Within HSE06, conduction electrons in Nd2O2S (P-3m1, No. 164) is found to have a S (600 K, doping 1e+18 cm⁻³) of -585 uV/K, a S (600 K, doping 1e+19 cm⁻³) of -388 uV/K, a S (600 K, doping 1e+20 cm⁻³) of -199 uV/K and a S (600 K, doping 1e+21 cm⁻³) of -68 uV/K.
Within r²SCAN+SOC, electrons in scheelite-type AgTcO4 (I41/a) is found to have a S (600 K, doping 1e+18 cm⁻³) of -674 uV/K, a S (600 K, doping 1e+19 cm⁻³) of -475 uV/K, a S (600 K, doping 1e+20 cm⁻³) of -280 uV/K and a S (600 K, doping 1e+21 cm⁻³) of -102 uV/K.
Conduction electrons in Al2CO (R-3m, No. 166) was studied in r²SCAN+SOC, where its S (600 K, doping 1e+18 cm⁻³) equals -439 uV/K, its S (600 K, doping 1e+19 cm⁻³) equals -246 uV/K and its S (600 K, doping 1e+20 cm⁻³) equals -89 uV/K.
Within r²SCAN+SOC, valence-band holes in CdSe2O5 (C2/c, No. 15) is found to have a S (600 K, doping 1e+18 cm⁻³) of 777 uV/K, a S (600 K, doping 1e+19 cm⁻³) of 578 uV/K, a S (600 K, doping 1e+20 cm⁻³) of 380 uV/K and a S (600 K, doping 1e+21 cm⁻³) of 186 uV/K.